{"compound": "Ru2RhNiAl4", "space_group": "P4mm", "method": "HSE06", "C44 [GPa]": 115.3, "Poisson's ratio (Hill)": 0.250, "longitudinal wave velocity of the polycrystalline aggregate [km/s]": 6.961, "transverse acoustic velocity vT in polycrystalline form [km/s]": 4.019, "ΘD (elastic) [K]": 567.4}
{"compound": "Al2 O1 Ti6", "space_group": "P-3m1, No. 164", "method": "MACE-MPA-0 (machine-learned potential)", "remark": "doubtful: the cell is unstable against strain in DFT", "C44 [GPa]": 81.48, "Poisson's ratio (Hill)": 0.298, "longitudinal wave velocity of the polycrystalline aggregate [km/s]": 7.589, "transverse acoustic velocity vT in polycrystalline form [km/s]": 4.069, "ΘD (elastic) [K]": 547.6}
{"compound": "Fe1 Rh6 Ta1", "space_group": "P4/mmm, No. 123", "method": "SevenNet-l3i5 (machine-learned potential)", "C44 [GPa]": 100.6, "Poisson's ratio (Hill)": 0.345, "longitudinal wave velocity of the polycrystalline aggregate [km/s]": 5.233, "transverse acoustic velocity vT in polycrystalline form [km/s]": 2.547, "ΘD (elastic) [K]": 350.1}
{"compound": "Co1 Ga5 La1", "space_group": "P4/mmm, No. 123", "method": "MACE-MPA-0 (machine-learned potential)", "C44 [GPa]": 48.87, "Poisson's ratio (Hill)": 0.217, "longitudinal wave velocity of the polycrystalline aggregate [km/s]": 4.558, "transverse acoustic velocity vT in polycrystalline form [km/s]": 2.740, "ΘD (elastic) [K]": 338.6}
{"compound": "Fe6Co2PtNi", "space_group": "P4mm", "method": "EAM (force field)", "remark": "doubtful: it relaxed to a cell whose proportions differ from the given one's by over 8%", "C44 [GPa]": 121.5, "Poisson's ratio (Hill)": 0.331, "longitudinal wave velocity of the polycrystalline aggregate [km/s]": 5.268, "transverse acoustic velocity vT in polycrystalline form [km/s]": 2.650, "ΘD (elastic) [K]": 391.1}
{"compound": "Mg4LaAl3", "space_group": "P4/mmm", "system": "on the lattice of Mg4LaGa3", "method": "PET-OMat-S (machine-learned potential)", "C44 [GPa]": 39.14, "Poisson's ratio (Hill)": 0.263, "longitudinal wave velocity of the polycrystalline aggregate [km/s]": 6.036, "transverse acoustic velocity vT in polycrystalline form [km/s]": 3.424, "ΘD (elastic) [K]": 399.4}
{"compound": "Mg4 Ru1 Zn3", "space_group": "P4/mmm, No. 123", "method": "PET-OMat-S (machine-learned potential)", "C44 [GPa]": 44.58, "Poisson's ratio (Hill)": 0.281}
{"compound": "Ag8Zr", "space_group": "I4/mmm", "method": "EAM (force field)", "C44 [GPa]": 47.14, "Poisson's ratio (Hill)": 0.373, "longitudinal wave velocity of the polycrystalline aggregate [km/s]": 3.577, "transverse acoustic velocity vT in polycrystalline form [km/s]": 1.610, "ΘD (elastic) [K]": 207.8}
{"compound": "Al3 Co2 Pt1", "space_group": "P3m1, No. 156", "method": "EAM (force field)", "remark": "doubtful: it relaxed to a cell whose proportions differ from the given one's by over 8%", "C44 [GPa]": 39.36, "Poisson's ratio (Hill)": 0.321, "longitudinal wave velocity of the polycrystalline aggregate [km/s]": 4.571, "transverse acoustic velocity vT in polycrystalline form [km/s]": 2.350, "ΘD (elastic) [K]": 322.5}
{"compound": "Mn3Fe2Ni2", "space_group": "R3m", "method": "SevenNet-l3i5 (machine-learned potential)", "C44 [GPa]": 21.38, "Poisson's ratio (Hill)": 0.407}
{"compound": "Cd1 O3 Si1", "space_group": "R-3, No. 148", "system": "in the ZnSiO3 lattice", "method": "PET-OMat-S (machine-learned potential)", "C44 [GPa]": 67.12, "Poisson's ratio (Hill)": 0.368, "longitudinal wave velocity of the polycrystalline aggregate [km/s]": 7.944, "transverse acoustic velocity vT in polycrystalline form [km/s]": 3.627, "ΘD (elastic) [K]": 577.8}
{"compound": "Mg1 O1 Sc2 Zr1", "space_group": "P4/mmm, No. 123", "method": "MACE-MPA-0 (machine-learned potential)", "C44 [GPa]": 65.84, "Poisson's ratio (Hill)": 0.276, "longitudinal wave velocity of the polycrystalline aggregate [km/s]": 6.630, "transverse acoustic velocity vT in polycrystalline form [km/s]": 3.690, "ΘD (elastic) [K]": 461.5}
{"compound": "Nb2 Pb1 S6", "space_group": "P-31m, No. 162", "method": "SevenNet-l3i5 (machine-learned potential)", "C44 [GPa]": 10.72, "Poisson's ratio (Hill)": 0.329, "longitudinal wave velocity of the polycrystalline aggregate [km/s]": 3.282, "transverse acoustic velocity vT in polycrystalline form [km/s]": 1.658, "ΘD (elastic) [K]": 190.7}
{"compound": "Te1 Ti2", "space_group": "P63/mmc, No. 194", "method": "PET-MAD-S 1.6 (machine-learned potential)", "C44 [GPa]": 75.67, "Poisson's ratio (Hill)": 0.246, "longitudinal wave velocity of the polycrystalline aggregate [km/s]": 5.417, "transverse acoustic velocity vT in polycrystalline form [km/s]": 3.144, "ΘD (elastic) [K]": 382.1}
{"compound": "C3 Si1 Ta3 V1", "space_group": "R3m, No. 160", "method": "MACE-MPA-0 (machine-learned potential)", "C44 [GPa]": 14.45, "Poisson's ratio (Hill)": 0.421, "longitudinal wave velocity of the polycrystalline aggregate [km/s]": 4.747, "transverse acoustic velocity vT in polycrystalline form [km/s]": 1.753, "ΘD (elastic) [K]": 258.4}
{"compound": "Cu2ZnHfS4", "space_group": "P-42m", "method": "PET-OMAD-S (machine-learned potential)", "C44 [GPa]": 23.64, "Poisson's ratio (Hill)": 0.392, "longitudinal wave velocity of the polycrystalline aggregate [km/s]": 4.487, "transverse acoustic velocity vT in polycrystalline form [km/s]": 1.888, "ΘD (elastic) [K]": 237.4}
{"compound": "Al1 As2 Bi1 Ga2", "space_group": "P3m1, No. 156", "method": "PET-OMAD-S (machine-learned potential)", "C44 [GPa]": 23.52, "Poisson's ratio (Hill)": 0.291, "longitudinal wave velocity of the polycrystalline aggregate [km/s]": 3.933, "transverse acoustic velocity vT in polycrystalline form [km/s]": 2.135, "ΘD (elastic) [K]": 240.9}
{"compound": "Mn5Pt", "space_group": "P-62m", "method": "SevenNet-l3i5 (machine-learned potential)", "C44 [GPa]": 60.20, "Poisson's ratio (Hill)": 0.380, "longitudinal wave velocity of the polycrystalline aggregate [km/s]": 5.926, "transverse acoustic velocity vT in polycrystalline form [km/s]": 2.607, "ΘD (elastic) [K]": 383.7}
{"compound": "Ta8In", "space_group": "I4/mmm", "method": "PET-OMat-S (machine-learned potential)", "C44 [GPa]": 85.46, "Poisson's ratio (Hill)": 0.349, "longitudinal wave velocity of the polycrystalline aggregate [km/s]": 3.972, "transverse acoustic velocity vT in polycrystalline form [km/s]": 1.912, "ΘD (elastic) [K]": 241.1}
{"compound": "Ir3 Ni2", "space_group": "R-3m, No. 166", "method": "PET-OMat-S (machine-learned potential)", "C44 [GPa]": 129.5, "Poisson's ratio (Hill)": 0.273, "longitudinal wave velocity of the polycrystalline aggregate [km/s]": 5.181, "transverse acoustic velocity vT in polycrystalline form [km/s]": 2.897, "ΘD (elastic) [K]": 405.9}
{"compound": "Ca2 F2 Te1", "space_group": "P-3m1, No. 164", "method": "SevenNet-l3i5 (machine-learned potential)", "C44 [GPa]": 28.05, "Poisson's ratio (Hill)": 0.310, "longitudinal wave velocity of the polycrystalline aggregate [km/s]": 4.466, "transverse acoustic velocity vT in polycrystalline form [km/s]": 2.345, "ΘD (elastic) [K]": 279.2}
{"compound": "F6 Ni1 Ru1", "space_group": "P312, No. 149", "method": "PET-OMat-S (machine-learned potential)", "C44 [GPa]": 44.57, "Poisson's ratio (Hill)": 0.277, "longitudinal wave velocity of the polycrystalline aggregate [km/s]": 4.769, "transverse acoustic velocity vT in polycrystalline form [km/s]": 2.649, "ΘD (elastic) [K]": 381.5}
{"compound": "Pb1 Ta2", "space_group": "I4/mmm, No. 139", "method": "PET-OMat-S (machine-learned potential)", "C44 [GPa]": 72.39, "Poisson's ratio (Hill)": 0.294, "longitudinal wave velocity of the polycrystalline aggregate [km/s]": 3.800, "transverse acoustic velocity vT in polycrystalline form [km/s]": 2.052, "ΘD (elastic) [K]": 250.4}
{"compound": "RuCo2Ni2Si10", "space_group": "R3m", "method": "MACE-MPA-0 (machine-learned potential)", "C44 [GPa]": 47.86, "Poisson's ratio (Hill)": 0.381, "longitudinal wave velocity of the polycrystalline aggregate [km/s]": 6.763, "transverse acoustic velocity vT in polycrystalline form [km/s]": 2.965, "ΘD (elastic) [K]": 417.8}
{"compound": "ZnMnF6", "space_group": "P312", "method": "MACE-MPA-0 (machine-learned potential)", "C44 [GPa]": 39.17, "Poisson's ratio (Hill)": 0.272, "longitudinal wave velocity of the polycrystalline aggregate [km/s]": 5.090, "transverse acoustic velocity vT in polycrystalline form [km/s]": 2.849, "ΘD (elastic) [K]": 411.3}
{"compound": "PtZn2Si", "space_group": "P63/mmc", "method": "PET-OMat-S (machine-learned potential)", "C44 [GPa]": 25.98, "Poisson's ratio (Hill)": 0.370, "longitudinal wave velocity of the polycrystalline aggregate [km/s]": 4.315, "transverse acoustic velocity vT in polycrystalline form [km/s]": 1.958, "ΘD (elastic) [K]": 263.6}
{"compound": "Ni3 Pt1 V2", "space_group": "P4/mmm, No. 123", "method": "PET-OMat-S (machine-learned potential)", "C44 [GPa]": 108.5, "Poisson's ratio (Hill)": 0.328, "longitudinal wave velocity of the polycrystalline aggregate [km/s]": 5.376, "transverse acoustic velocity vT in polycrystalline form [km/s]": 2.722, "ΘD (elastic) [K]": 392.4}
{"compound": "B2 Cu3 Dy1", "space_group": "P6/mmm, No. 191", "method": "PET-OMat-S (machine-learned potential)", "C44 [GPa]": 69.81, "Poisson's ratio (Hill)": 0.294, "longitudinal wave velocity of the polycrystalline aggregate [km/s]": 5.174, "transverse acoustic velocity vT in polycrystalline form [km/s]": 2.795, "ΘD (elastic) [K]": 406.2}
{"compound": "N1 Pb1 Sc1 Ti1", "space_group": "P-3m1, No. 164", "method": "PET-MAD-S 1.6 (machine-learned potential)", "C44 [GPa]": 63.99, "Poisson's ratio (Hill)": 0.245, "longitudinal wave velocity of the polycrystalline aggregate [km/s]": 5.060, "transverse acoustic velocity vT in polycrystalline form [km/s]": 2.941, "ΘD (elastic) [K]": 383.6}
{"compound": "La1 Pt1", "space_group": "P63/mmc, No. 194", "method": "PET-OMat-S (machine-learned potential)", "C44 [GPa]": 29.01, "Poisson's ratio (Hill)": 0.355, "longitudinal wave velocity of the polycrystalline aggregate [km/s]": 3.358, "transverse acoustic velocity vT in polycrystalline form [km/s]": 1.591, "ΘD (elastic) [K]": 177.6}
{"compound": "Pb1 S5 Sr4", "space_group": "I4/m, No. 87", "method": "PET-MAD-S 1.6 (machine-learned potential)", "C44 [GPa]": 25.41, "Poisson's ratio (Hill)": 0.236, "longitudinal wave velocity of the polycrystalline aggregate [km/s]": 4.765, "transverse acoustic velocity vT in polycrystalline form [km/s]": 2.800, "ΘD (elastic) [K]": 306.3}
{"compound": "Fe1 Ni3", "space_group": "I4/mmm, No. 139", "method": "SevenNet-l3i5 (machine-learned potential)", "C44 [GPa]": 111.0, "Poisson's ratio (Hill)": 0.304, "longitudinal wave velocity of the polycrystalline aggregate [km/s]": 5.412, "transverse acoustic velocity vT in polycrystalline form [km/s]": 2.872, "ΘD (elastic) [K]": 430.2, "measured": "Fe1 Ni3 (phase not stated): Debye temperature = 400 K (calorimetric, approximate value, specific heat)"}